DFT results

Calculations on cubic AuAlGa in F-43m, No. 216 with MACE-MPA-0 (machine-learned potential) yield a formation energy referenced to the Fm-3m phases of AuAl2 and AuGa2 of 14.33 meV/atom.